Calculated properties

Formula  Symmetry  Case  Method  Remark  Result  experiment
barium titanium oxide (BaTiO3)  Pm  neutral V(O) defect (next to 2 Ti), 30-atom cell  DFT-PBE  -  theoretical widest DOS gap near the Fermi level E_F 2.191 eV; theoretical energy separation between the highest filled and lowest empty states 0.000 eV  undoped BaTiO3 (tetragonal, P4mm): band gap = 3.2 eV (approximate)
Ga3AlP3As  R3m  neutral V(Al) defect, 32-atom cell  DFT-PBE  -  theoretical widest DOS gap near the Fermi level E_F 0.950 eV; theoretical energy separation between the highest filled and lowest empty states 0.000 eV  -
GeBi2Sb2Te7  P-3m1  I(Te) defect (next to 3 Ge and 3 Sb), 1 in 21  rev-vdW-DF2  -  theoretical widest DOS gap near the Fermi level E_F 0.214 eV; theoretical energy separation between the highest filled and lowest empty states 0.000 eV  -
tungsten sulfide (WS2)  -  neutral W(S) defect in a sheet, 36-atom cell  HSE06@PBE  doubtful  theoretical widest DOS gap near the Fermi level E_F 1.165 eV  -
cesium mercury fluoride (Cs2HgF4)  I4/mmm  O(F) defect (next to 1 Hg), under -1.5% of biaxial strain in the (001) plane (on the ordered crystal's own axes), 1 in 20  DFT-HSE06  -  theoretical widest DOS gap near the Fermi level E_F 2.006 eV; theoretical energy separation between the highest filled and lowest empty states 1.776 eV; net μ_spin per cell 1 μ_B; max. atomic spin moment m_s 0.469 μ_B  -
c-BP  -  As(P) defect, 1 in 16  PBEsol+D3(BJ)  -  theoretical widest DOS gap near the Fermi level E_F 1.324 eV; theoretical energy separation between the highest filled and lowest empty states 1.324 eV  undoped BP (F-43m): band gap = 2.0 eV (298 K)
Li3Bi intermetallic  P6_3/mmc  -  DFT-r2SCAN  -  theoretical widest DOS gap near the Fermi level E_F 0.729 eV; theoretical energy separation between the highest filled and lowest empty states 0.729 eV  Li3Bi (Fm-3m): band gap = 0.7 eV (thermal gap)
calcium gallium phosphide (CaGa2P2)  P6_3/mmc  -  B3LYP  -  theoretical widest DOS gap near the Fermi level E_F 1.231 eV; theoretical energy separation between the highest filled and lowest empty states 1.231 eV  -